Computed values

LDA (VWN) gives monoclinic Ge₂MoRu (space group P2₁, no. 4) (remark: doubtful: it includes the strain energy of another functional's geometry) an alloy formation enthalpy from the P213 parent compounds RuGe and MoGe of 15.96 meV/atom.